DFT results

Q: What does HSE06 give for defect complex of Al_Zn and H near the interface of amorphous Al2O3 on amorphous InGaZn4O7 (depth in a-InGaZn4O7 = 0.1 Å, relative to interface 1) (remark: one site in one model)?
A: The total spin magnetization in charge state 0 is 0.00 μ_B.

Task: estimate the HSE06 result for a Si vacancy near the interface of SiO2 on Si0.75Ge0.25(110) strained to Si (4.5 Å into the Si0.75Ge0.25 from interface 2, at a site bonded to 1 Ge + 3 Si) (remark: one site in one model).
Answer: total spin magnetization in charge state +1 1 μ_B, shortest Si–Ge separation across the vacancy, charge state +1 2.83 Å and Hirshfeld spin moment of the Si atom carrying the most spin, charge state +1 0.55 μ_B

Task: estimate the HSE06 result for V_O with added H near the a-Al2O3/a-InGaZnO4 interface (depth in a-InGaZnO4 = 1.6 Å, relative to interface 2) (remark: one site in one model; the passivant doesn't stay bonded at the defect; its depth differs with its charge).
Answer: total spin magnetization in charge state +3 0.00 μ_B, H–O bond length, the shortest bond of the H atom, in charge state +3 0.980 Å and IAO-based partial atomic charge on H at total charge +3 0.38 e

Q: What does HSE06 give for the arsenic dangling bond (backed by two gallium atoms and one indium atom) with added hydrogen near the interface of In0.5Ga0.5As(110) with Al2O3 (depth 1.0 Å in In0.5Ga0.5As, interface 2 = lower (110) In0.5Ga0.5As face meeting Al2O3) (remark: one site in one model)?
A: The total spin magnetization in charge state 0 is 0.00 μ_B.

Q: What does HSE06 give for V_O with added F near the a-Al2O3/a-SiO2 interface (depth in a-Al2O3 = 0.6 Å, relative to interface 1) (remark: one site in one model)?
A: The total spin magnetization in charge state 0 is 1 μ_B, the F–Si bond length, the shortest bond of the F atom, in charge state 0 is 1.629 Å, the IAO-based partial atomic charge on F at total charge 0 is -0.46 e and the Hirshfeld spin moment of the Al atom carrying the most spin, charge state 0 is 0.32 μ_B.

Q: What does HSE06 give for oxygen vacancy near the a-HfO2/a-In3GaZn2O8 interface (1.6 Å deep in the a-In3GaZn2O8 layer measured from interface 2, bonded to 1 Hf, 2 In and 1 Zn) (remark: one site in one model)?
A: The total spin magnetization in charge state +2 is 0.00 μ_B and the shortest Zn–In separation across the vacancy, charge state +2 is 3.34 Å.

Q: What does HSE06 give for defect complex of N_O and H near the interface of amorphous HfO2 on amorphous InGaZn4O7 (depth in a-InGaZn4O7 = 2.7 Å, relative to interface 1) (remark: one site in one model; the passivant doesn't stay bonded at the defect)?
A: The total spin magnetization in charge state +1 is 1 μ_B and the Hirshfeld spin moment of the N atom carrying the most spin, charge state +1 is 0.68 μ_B.

Q: What does HSE06 give for an adatom of O on free-standing monolayer 1T-ZrS2 (remark: the same atoms are lower as another defect; such sites, shapes and spins missed their lab check)?
A: The total magnetic moment (spin only) in charge state +2 is 0.0 μ_B, the nearest-neighbor distance of the O atom (to S) in the +2 charge state is 1.64 Å, the h_O above the outer atomic plane (q = +2) is 0.34 Å, the atomic charge of O by Bader partitioning, total charge +2 is -1.15 e, the total magnetic moment (spin only) in charge state +1 is 1 μ_B and the nearest-neighbor distance of the O atom (to S) in the +1 charge state is 1.56 Å.

Q: What does HSE06 give for substitutional Ta–Se vacancy complex, with Ta at the Mo site, in freestanding monolayer 2H-MoSe2 (remark: such sites, shapes and spins missed their lab check)?
A: The total magnetic moment (spin only) in charge state +1 is 0.0 μ_B, the nearest-neighbor distance of the Ta atom (to Se) in the +1 charge state is 2.52 Å, the total magnetic moment (spin only) in charge state 0 is 1 μ_B, the nearest-neighbor distance of the Ta atom (to Se) in the 0 charge state is 2.52 Å, the atomic charge of Ta by Bader partitioning, total charge 0 is 1.50 e and the total magnetic moment (spin only) in charge state -1 is 0.0 μ_B.

Q: What does HSE06 give for Mo-substitutional Ga in freestanding ML 2H-MoS2 (remark: such sites, shapes and spins missed their lab check)?
A: The total magnetic moment (spin only) in charge state -2 is 1 μ_B, the nearest-neighbor distance of the Ga atom (to S) in the -2 charge state is 2.38 Å and the atomic charge of Ga by Bader partitioning, total charge -2 is 1.39 e.

Q: What does HSE06 give for interstitial O near the interface of amorphous SiO2 on amorphous InGaZnO4 (6.2 Å into the amorphous InGaZnO4 from interface 2, bonded to 1 In + 1 O + 1 Zn at charge +2, bonded to 2 Ga + 1 In + 1 Zn at charge -2) (remark: one site in one model)?
A: The total spin magnetization in charge state +2 is 0.00 μ_B, the shortest bond length of the O atom, to O, charge state +2 is 1.412 Å and the IAO-based partial atomic charge on O at total charge +2 is -0.55 e.

Task: estimate the HSE06 result for Te-substitutional Sn in freestanding ML 2H-MoTe2 (remark: such sites, shapes and spins missed their lab check).
Answer: total magnetic moment (spin only) in charge state +1 1 μ_B, nearest-neighbor distance of the Sn atom (to Mo) in the +1 charge state 2.98 Å, atomic charge of Sn by Bader partitioning, total charge +1 0.35 e, nearest-neighbor distance of the Sn atom (to Mo) in the 0 charge state 2.96 Å, atomic charge of Sn by Bader partitioning, total charge 0 0.27 e and total magnetic moment (spin only) in charge state -1 1 μ_B

Q: What does HSE06 give for a Si dangling bond (backed by two Si and one O) with B in place of the Si near the interface of Al2O3 on Si(001) (depth 0.6 Å in the Si, lower (001) face against Al2O3, interface 2) (remark: one site in one model)?
A: The total spin magnetization in charge state 0 is 0.00 μ_B, the B–O bond length, the shortest bond of the B atom, in charge state 0 is 1.35 Å and the IAO-based partial atomic charge on B at total charge 0 is 0.03 e.

Q: What does HSE06 give for a Si dangling bond (backed by two Si and one O) with Sb in place of the Si near the interface of HfO2 on Si(001) (0.5 Å below the upper HfO2/Si(001) interface (interface 1), in the Si) (remark: one site in one model)?
A: The total spin magnetization in charge state 0 is 0.00 μ_B, the Sb–O bond length, the shortest bond of the Sb atom, in charge state 0 is 2.018 Å and the IAO-based partial atomic charge on Sb at total charge 0 is 0.61 e.

Task: estimate the HSE06 result for a Si dangling bond (backed by three C) with N in place of the Si near the interface of Al2O3 on 4H-SiC(0001) (0.9 Å deep in 4H-SiC, interface 1, Si-face (0001) 4H-SiC/Al2O3) (remark: one site in one model).
Answer: total spin magnetization in charge state +1 1 μ_B, N–C bond length, the shortest bond of the N atom, in charge state +1 1.511 Å, IAO-based partial atomic charge on N at total charge +1 0.02 e and Hirshfeld spin moment of the N atom carrying the most spin, charge state +1 0.45 μ_B

Task: estimate the HSE06 result for threefold-coordinated Si atom bonded to two Si and one O, close to the interface of HfO2/SiO2 on Si(001) (0.6 Å below the upper SiO2/Si(001) interface (interface 1), in the Si) (remark: one site in one model).
Answer: total spin magnetization in charge state +1 0.00 μ_B, Si–O bond length, the shortest bond of the Si atom, in charge state +1 1.606 Å and IAO-based partial atomic charge on Si at total charge +1 0.85 e

Q: What does HSE06 give for missing N atom near the interface of a Si3N4 film on Si(001) (within a-Si3N4, 2.4 Å beyond interface 1, first shell of 3 Si) (remark: one site in one model)?
A: The total spin magnetization in charge state -1 is 0.00 μ_B and the shortest Si-Si distance across the vacancy in charge state -1 is 2.42 Å.

Task: estimate the HSE06 result for free-standing MoSi2N4 monolayer with Mg at the Si site (remark: such sites, shapes and spins missed their lab check).
Answer: total magnetic moment (spin only) in charge state 0 0.0 μ_B, nearest-neighbor distance of the Mg atom (to N) in the 0 charge state 1.94 Å, atomic charge of Mg by Bader partitioning, total charge 0 1.71 e, total magnetic moment (spin only) in charge state -1 1 μ_B, nearest-neighbor distance of the Mg atom (to N) in the -1 charge state 1.93 Å and atomic charge of Mg by Bader partitioning, total charge -1 1.69 e

Task: estimate the r2SCAN result for an extra Ru atom in amorphous SiOₓ with x = 1.5 (in the +1 charge state, mean over the most stable site of each cell) (remark: the glass is a bond-switching model).
Answer: total magnetization 1 μ_B

Q: What does HSE06 give for interstitial H near the interface of SiO2 on 4H-SiC(1-100) (1.8 Å into the amorphous SiO2 from interface 1, bonded to 1 O at charge +1, bonded to 1 O at charge -1) (remark: one site in one model; the H stays a proton, with its electrons on the stack's own atoms)?
A: The total spin magnetization in charge state 0 is 1 μ_B, the H–O bond length, the shortest bond of the H atom, in charge state 0 is 0.963 Å, the IAO-based partial atomic charge on H at total charge 0 is 0.39 e and the Hirshfeld spin moment of the C atom carrying the most spin, charge state 0 is 0.56 μ_B.

Q: What does RPBE-D3(0) on r2SCAN+rVV10 geometries give for one H atom on free-standing monolayer h-BN with a divacancy (at the transition state for permeation)?
A: The total spin moment M_s is 1 μ_B.

Q: What does HSE06 give for V_O with added N near the a-HfO2/a-In2O3 interface (depth in a-In2O3 = 2.4 Å, relative to interface 1) (remark: one site in one model)?
A: The total spin magnetization in charge state +1 is 0.00 μ_B, the N–O bond length, the shortest bond of the N atom, in charge state +1 is 1.483 Å and the IAO-based partial atomic charge on N at total charge +1 is -0.57 e.

Q: What does RPBE-D3(0) on r2SCAN+rVV10 geometries give for a single boron atom on a perfect, unsupported monolayer of hexagonal BN (at the transition state for permeation) (remark: bonds of the sheet break open; changing places with one of the sheet's atoms may be far easier)?
A: The total spin moment M_s is 1 μ_B.

Task: estimate the HSE06 result for Se on W's site in free-standing monolayer WSe2 (2H) under 2% biaxial tension (remark: such sites, shapes and spins missed their lab check).
Answer: total magnetic moment (spin only) in charge state +1 1 μ_B and total magnetic moment (spin only) in charge state -1 1 μ_B

Task: estimate the r2SCAN+rVV10 result for one H atom on free-standing monovacancy (V_C) graphene (at the transition state for permeation) (remark: the spin state depends on the k-mesh).
Answer: total spin moment M_s 1 μ_B

Task: estimate the HSE06 result for the O-on-N defect at an inner N position in a single layer of WSi2N4 in vacuum (remark: such sites, shapes and spins missed their lab check).
Answer: total magnetic moment (spin only) in charge state +1 0.0 μ_B, nearest-neighbor distance of the O atom (to Si) in the +1 charge state 1.75 Å, atomic charge of O by Bader partitioning, total charge +1 -1.43 e, total magnetic moment (spin only) in charge state 0 1 μ_B, nearest-neighbor distance of the O atom (to W) in the 0 charge state 2.04 Å and atomic charge of O by Bader partitioning, total charge 0 -1.17 e

Task: estimate the r2SCAN+rVV10 result for one He atom on free-standing monolayer h-BN with a four-atom hole (one N and its three neighbours) whose 6 rim atoms each carry one H (physically adsorbed).
Answer: total spin moment M_s 0.00 μ_B

Q: What does HSE06 give for oxygen vacancy near the a-HfO2/a-Al2O3 interface (layer: amorphous HfO2, distance from interface 2: 0.5 Å, bonded atoms: 1 Al + 3 Hf) (remark: one site in one model)?
A: The total spin magnetization in charge state +2 is 0.00 μ_B and the shortest Al–Hf separation across the vacancy, charge state +2 is 3.01 Å.

Task: estimate the HSE06 result for near-interfacial H_i defect in an a-Hf0.5Zr0.5O2/a-SiO2 stack (depth of 0.1 Å in amorphous Hf0.5Zr0.5O2 from interface 1, 1 O neighbor(s) in charge state +1, 1 Hf neighbor(s) in charge state -1) (remark: one site in one model; its depth differs with its charge).
Answer: total spin magnetization in charge state +1 0.00 μ_B, H–O bond length, the shortest bond of the H atom, in charge state +1 0.968 Å and IAO-based partial atomic charge on H at total charge +1 0.42 e

Q: What does HSE06 give for Al2O3/Al0.25Ga0.75N(0001) interface with a nearby nitrogen vacancy (d = 6.1 Å from interface 2 into Al0.25Ga0.75N, (000-1) N-face of Al0.25Ga0.75N abutting Al2O3, NN: 1 Al + 3 Ga) (remark: one site in one model)?
A: The total spin magnetization in charge state 0 is 1 μ_B, the shortest Ga-Ga distance across the vacancy in charge state 0 is 2.87 Å and the Hirshfeld spin moment of the Ga atom carrying the most spin, charge state 0 is 0.24 μ_B.

Task: estimate the HSE06 result for defect complex V_O + 2 H near the heterointerface of an amorphous HfO2 film on amorphous InGa3Zn2O8 (depth in a-InGa3Zn2O8 = 1.4 Å, relative to interface 1) (remark: one site in one model; the passivant doesn't stay bonded at the defect).
Answer: total spin magnetization in charge state +2 0.00 μ_B

Task: estimate the HSE06+D3(BJ) result for a Se vacancy with added O near the interface of amorphous HfO2 on monolayer WSe2 (1.6 Å from interface 1, on the WSe2 monolayer side) (remark: one site in one model).
Answer: total spin magnetization in charge state 0 0.00 μ_B, O–W bond length, the shortest bond of the O atom, in charge state 0 2.066 Å and IAO-based partial atomic charge on O at total charge 0 -0.71 e